DFT results

compound	space group	case	method	remark	result
trigonal Ge<sub>2</sub>Si<sub>5</sub>C<sub>5</sub>	P3m1	neutral interstitial Si, supercell size: 48 atoms	DFT (r2SCAN)	-	largest atomic shift in the host crystal 1.812 angstrom
rhombohedral Cd<sub>2</sub>BiSbO<sub>6</sub>	R3	-	SevenNet-l3i5 (machine-learned potential)	-	isotropic shear modulus μ (Hill approximation) 35.94 GPa; VRH Young's modulus 96.65 GPa; c<sub>11</sub> 188.0 GPa; c<sub>12</sub> 108.9 GPa; c<sub>13</sub> 65.51 GPa; c<sub>33</sub> 121.1 GPa
trigonal In<sub>6</sub>Se<sub>5</sub>S	P3m1	substitutional P impurity at the S site, sublattice concentration 1/4	rVV10	doubtful	substitution energy 1.7 eV
rhombohedral Cd<sub>3</sub>Zn<sub>4</sub>S<sub>4</sub>Se<sub>3</sub>	R3m	-	DFT (LDA)	-	computed width of the largest electronic gap close to E<sub>F</sub> 0.701 eV; computed highest occupied to lowest unoccupied eigenvalue gap 0.701 eV
rhombohedral Ru<sub>17</sub>PbB<sub>18</sub>	R3m	-	DFT-PBEsol	-	electronic density of states near the Fermi level (within about 0.4 eV) 0.325 states/eV per atom
tetragonal CuGa<sub>2</sub>AsTe<sub>2</sub> (100) surface	I-4m2	10.4-Å-thick slab	hybrid DFT (HSE06)	-	computed direct gap E<sub>g</sub>,dir 0.516 eV
rhombohedral RbNaHg<sub>2</sub>Br<sub>6</sub> (11-20) surface	R-3	10.7-Å-thick slab	DFT (LDA)	-	ionisation energy 6.8 eV
tetragonal ordered InAs<sub>0.8</sub>Sb<sub>0.2</sub>	I-4	-	GFN1-xTB (tight binding)	-	V/N 29 Å³ per atom
tetragonal K<sub>4</sub>AgCl<sub>5</sub> (100) surface	I4	14.3-Å-thick slab	DFT (r2SCAN)	-	ionisation energy 5.3 eV
tetragonal Ba<sub>4</sub>Mg<sub>3</sub>	I4/mmm	substitutional Sr impurity at the Ba site (4-fold site), sublattice concentration 1/20	DFT (r2SCAN)	-	unit-cell parameter a 4.254 angstrom; c-axis lattice parameter 35.25 angstrom; average bond length at the dopant site (4 nearest neighbors) 3.631 angstrom; lattice volume change on a per-atom basis -0.761 %
LaPtAs	-	(110) slab, approximately 7 Å thick, indexed in the unit cell of the ordered structure	DFT-PBEsol	-	unit-cell parameter a 5.933 angstrom; unit-cell edge length b 15.06 angstrom; ⟨d<sub>NN</sub>⟩ 2.651 angstrom; height difference Δz between the highest and lowest atoms 6.192 angstrom
trigonal Cs<sub>2</sub>PbF<sub>6</sub> (11-20) surface	P-3m1	12.8-Å-thick slab	DFT (r2SCAN)	-	computed VBM–CBM gap 4.1 eV